Simulation summary

amorphous ternary oxide containing indium and gallium in a mole ratio of 3 to 1, Ga atom (bonded to 5 O at 1.95 to 2.04 Å), defect-free, quenched sample 5 by r²SCAN with semicore states (remark: such values missed their lab check; a learned potential made the glass) → quadrupole coupling C_Q of ⁷¹Ga 17.0 MHz
amorphous oxide with a metal composition of In:Ga:Zn = 1:4:1, Ga atom (bonded to 5 O at 1.89 to 2.05 Å), defect-free, quenched sample 7 by r²SCAN with semicore states (remark: such values missed their lab check; a learned potential made the glass) → quadrupole coupling C_Q of ⁷¹Ga 17.3 MHz